compound  symmetry  method  remark  formation energy [eV per atom]
HfVO₄  P2₁/c, #14  LAK  doubtful: it includes the strain energy of another functional's geometry  -3.28
SnTa2CGe2  I-4m2  DFT-PBEsol  -  0.31
Fe₂NiSi  F4̄3m, #216  DFT-PBE  doubtful: it includes the strain energy of another functional's geometry  -0.27
In2TeSe  P-6m2  rev-vdW-DF2  -  -0.37